{"compound": "amorphous HfO2 with 6.7 OH per nm²", "system": "reaction O-H* + Hf(NMe2)4 → O-Hf(NMe2)3* + HNMe2 (Hf(NMe2)4 = tetrakis(dimethylamido)hafnium) at a full inhibitor layer of butylphosphonic acid (bound by BuPO3H2 + OH* → PC4H10O3* + H2O; 3.3 per nm²), less one molecule per cell,, 1.19 nm² cell", "method": "HSE06-D3(BJ)//r²SCAN+rVV10", "remark": "not checked against measurements; one patch of a glass that a learned potential made; other bonds change too", "adsorbed-product state energy with respect to the isolated reactants [eV]": -2.75, "ΔEr for non-interacting reactants going to non-interacting products [eV]": -2.59}
{"compound": "Ta₃N₅", "space_group": "Cmcm", "system": "titanium replacing tantalum, at the 4c position, 6 × N at ⟨d⟩ = 2.08 Å", "method": "DD-RSH-CAM", "remark": "this method missed its lab check", "highest stable charge state [e]": 3, "q_min (lowest stable charge state) [e]": -1}
{"compound": "the aqueous cleavage of the Ge-O bond of Ge(OH)3-OGe(OH)3 (a cluster model of GeO2) by HO2⁻ (keeping its O-O bond)", "system": "3 further explicit waters, etchant at 1 mol/L, associative path", "method": "ωB97M-V/SMD//B3LYP-D4", "remark": "this method missed its lab check", "electronic part (gas phase) of the Gibbs activation barrier at 25 °C [kJ/mol]": 33.6, "continuum solvation contribution to ΔG‡ at 25 °C [kJ/mol]": 10.4, "ΔZPE‡ at 25 °C [kJ/mol]": -0.9, "thermal enthalpy term ΔH‡_therm of the Gibbs energy of activation at 25 °C [kJ/mol]": -3.5, "-TΔS term in the Gibbs free energy barrier at 25 °C [kJ/mol]": 6.5}
{"compound": "ZrO₂:(Y,Nb) in the polar Pca2₁ phase, on 6.25% and 6.25% of cation sites respectively", "system": "cell and ions relaxed to zero stress, single Zr₂₈Y₂Nb₂O₆₄ SQS cell, single-domain state, 1 along the long axis, 3 along P measured from the fluorite phase", "method": "PBEsol", "remark": "not checked against measurements", "e33 [C m⁻²]": -1.61, "e31 [C m⁻²]": -1.73, "e32 [C m⁻²]": -1.83, "e15 [C m⁻²]": -0.27, "e24 [C m⁻²]": 0.83}
{"compound": "a free-standing (100) film of 6 cation layers cut from θ (C2/m) Al2O3", "system": "indexed on a 11.8 × 2.9 × 5.6 Å cell, 2×1 cell, with 2 HCl taken up on each face per 33 Å² cell", "method": "r²SCAN+rVV10", "remark": "not checked against measurements", "surface formation energy (mean of both faces, relative to the crystal and free HCl at 0 K) [J/m2]": 0.41, "formation energy from bulk corundum (α, R3̄c) and free HCl molecules at 0 K [meV per cation]": 147.3, "energy of the crystal that it was cut from relative to the bulk α (corundum, R-3c) phase [meV per cation]": 76.9, "total-energy change on adsorption per HCl added to the pristine slab (negative if stabilizing) [eV]": -0.592}
{"compound": "wurtzite Al₀.₈₃Sc₀.₁₇N doped with O (12.5% of anion sites), charge-compensated by cation vacancies (4.17% of cation sites)", "system": "zero pressure, one Al₃₈Sc₈N₄₂O₆ SQS", "method": "r²SCAN+rVV10", "static relative permittivity εr normal to c at constant strain": 8.22, "ε∥(0) for E ∥ c at fixed strain": 12.53}
{"compound": "single Mo adatom on a 1-ML pseudomorphic Cu overlayer on Rh(111)", "method": "PBEsol", "remark": "the adatom is metastable, as it's lower once it enters or rearranges the surface; it's partly embedded in the top layer; the added element's arrangement is assumed", "nearest Rh neighbor distance at the minimum-energy binding site [angstrom]": 2.21, "zad − z_top(clean) at the lowest-energy site [angstrom]": 0.08, "Bader charge in the ground-state adsorption site [e]": 0.70, "Hirshfeld spin moment (absolute value) of the adsorbed atom at its global-minimum adsorption site [Bohr magnetons]": 0.00}
{"compound": "gas-phase reaction SnF3 → SnF2 + F", "method": "ωB97M-V//PBE0-D3(BJ)", "enthalpy of bond dissociation at 298 K [kJ/mol]": 254.4, "free energy change ΔG for the reaction at 298 K, 1 bar [kJ/mol]": 217, "free energy change ΔG for the reaction at 500 K, 1 bar [kJ/mol]": 191, "free energy change ΔG for the reaction at 700 K, 1 bar [kJ/mol]": 166}
{"compound": "RuOBr → RuO + Br (gas phase)", "method": "CCSD(T)//ωB97X-D3(BJ)", "remark": "not checked against measurements; some of this molecule's thresholds have a large triples correction; a ground state's spin is unsure", "BDE(0 K) [eV]": 3.09}
{"compound": "Br-atom loss on electron ionization of gaseous NF₂Br (products: NF₂⁺ + Br + 2 e⁻)", "method": "B2GP-PLYP-D3(BJ)//ωB97X-D3(BJ)", "remark": "not checked against measurements", "thermochemical threshold Eth(0 K) [eV]": 12.57}
{"compound": "gaseous RuMe(CO)", "system": "name: carbonyl(methyl)ruthenium", "method": "binary-encounter-Bethe (BEB) theory on Hartree-Fock orbitals with an ωB97M-V threshold", "remark": "not checked against measurements; Hartree-Fock's electronic state may differ from DFT's", "σ_ion (total, electron impact, 8 eV) [Å²]": 0.0413, "σ_ion (total, electron impact, 10 eV) [Å²]": 0.332, "σ_ion (total, electron impact, 12 eV) [Å²]": 1.14, "σ_ion (total, electron impact, 15 eV) [Å²]": 2.49, "σ_ion (total, electron impact, 20 eV) [Å²]": 4.97, "σ_ion (total, electron impact, 30 eV) [Å²]": 8.49}
{"compound": "bare Cu(111)", "system": "reaction C4H9S* + H2 → BuSH + H* at a full inhibitor layer of butanethiol (bound by BuSH → C4H9S* + ½ H2; 6.1 per nm²), 1.48 nm² cell", "method": "rev-vdW-DF2//r²SCAN+rVV10", "remark": "r2SCAN+rVV10 missed its lab check on layers' densities and losses; a higher saddle may lie on the way", "transition-state level, with the zero of energy at the separated reactants [eV]": 1.17, "largest barrier from a minimum on the path itself [eV]": 0.80}
{"compound": "BN(a) → B(a) + N(a) dissociation step on the Mo(110) facet", "method": "optB88-vdW//rev-vdW-DF2", "remark": "the same calculation in rev-vdW-DF2 missed its lab check", "activation energy (Ea) relative to the adsorbed reactant state [eV]": 1.40}
{"compound": "interstitial F at the metastable form of the coincidence interface of C54 TiSi2(001) with N-terminated wurtzite AlN(000-1)", "system": "one solute per 0.79 nm² of interface, 4:9 surface-cell match, rotation angle 0.1°, AlN under 2.5% and 1.9% in-plane strain, a shortest, c longest", "method": "r²SCAN", "remark": "not checked against measurements; an idealized interface, with no sites tried inside the AlN; the clean interface may be only metastable; a lower, rearranged form on a fracture surface isn't counted; the conductor would break within itself first; includes a transfer of charge that parted faces wouldn't have", "free-surface segregation energy (interstitial, bulk TiSi₂ reference, solute on the AlN fracture face, negative = binding) [eV]": -2.28}
{"compound": "polar orthorhombic (Pca21) ZrO2", "system": "(111) film at +1% biaxial strain, uniform polarization reversal with the polar and spacer layers swapping roles", "method": "r²SCAN+rVV10", "mean displacement of the anion sublattice relative to the cation sublattice [angstrom]": 0.556, "path-averaged Z* per anion [e]": -1.97}
{"compound": "gas-phase DEA channel Ir(OH)₃ + e⁻ → Ir(OH)₂ + OH⁻", "method": "PBE0-D3(BJ)//ωB97X-D3(BJ)", "remark": "not checked against measurements; a ground state's spin is unsure", "thermochemical threshold Eth(0 K) [eV]": 1.66}
{"compound": "rutile SnO₂", "system": "silicon replacing tin, charge +1, spin 1/2, about C2v symmetry, nucleus: Sn with 6 O at 2.05 to 2.12 Å, 3.64 Å from the atom with the most spin, mean of 2 alike", "method": "PBEsol on HSE06 geometries", "remark": "the isotropic part lacks core polarization", "¹¹⁹Sn isotropic hyperfine parameter [MHz]": 33.1, "A_dip(¹¹⁹Sn) (A∥ = A_iso + 2A_dip) [MHz]": -0.40}
{"compound": "ordinary bond between two Si atoms near the SiO₂/Si(001) boundary in model 3", "system": "Si side of interface 1, 1.5 Å in, 1×O + 3×Si bonding", "method": "HSE06", "remark": "one site in one model; shallow levels aren't counted", "stable charge q for EV ≤ EF ≤ EC of Si [e]": 0.00}
{"compound": "Ru adatom on freestanding perfect graphene, biaxially stretched by 2%", "method": "rev-vdW-DF2 on r²SCAN+rVV10 geometries", "remark": "the same calculation in r2SCAN+rVV10 missed its lab check", "E_bind at the most favourable binding site, free-atom reference, positive when bound [eV]": 2.07}
{"compound": "gas-phase reaction Be(OiPr)2 → BeH(OiPr) + Me2CO", "method": "PBE0-D3(BJ)", "transition-state imaginary wavenumber (magnitude) [cm^-1]": 227, "dTS(C-H), breaking bond [angstrom]": 2.228, "dTS(Be-O), breaking bond [angstrom]": 1.681, "Be···H separation in the TS structure for the nascent bond [angstrom]": 1.397}
{"compound": "initially bare AlN(101̄0) after substitution of 1.1 N per nm², each by 3 Br", "system": "reaction N(surface) + 3/2 Br2(g) → 3 Br(surface) + 1/2 N2(g), 0.93 nm² supercell", "method": "HSE06//r²SCAN+rVV10", "remark": "not checked against measurements", "mean energy of reaction for building up this coverage from zero [eV]": -5.21}
{"compound": "loss of one I atom from adsorbed AlI₃ to the Al/Co-terminated CoAl(110) surface, leaving AlI₂* and I*", "method": "rev-vdW-DF2", "remark": "this method missed its lab check; an adsorbate has partly split; it probably has a faster way to split", "activation energy (Ea) relative to the adsorbed reactant state [eV]": 0.13}
{"compound": "CoSi₂", "space_group": "Fm3̄m", "system": "Tiᵢ migration", "method": "r²SCAN", "remark": "not checked against measurements", "migration barrier in all three dimensions [eV]": 3.24, "formation energy of the highest transition state for Ti migration, referenced to bulk Ti [eV]": 2.07}
{"compound": "amorphous InGaZnO4 of low density (5.53 g/cm³)", "system": "H atom (neighbours Zn at 1.66 Å (which has 3 O), Ga at 1.71 Å (4 O); nearest O at 2.45 and 2.51 Å) at an O vacancy holding one H (charge -1; as H on metal; the missing O was bonded to 1 In, 1 Ga and 2 Zn; nearest metals Zn at 1.9 Å, Ga at 1.9 Å, In at 2.3 Å, Zn at 2.4 Å and Ga at 3.5 Å)", "method": "LAK on r²SCAN geometries", "remark": "such values missed their lab check, which had only other elements; a learned potential made the glass; it may ionize in a larger cell; metals trap two of the electrons, and in HSE06 such forms are almost never as stable as charge +1", "²H quadrupole coupling C_Q (eQV_zz/h) [MHz]": 0.093, "quadrupolar asymmetry parameter ηQ": 0.09}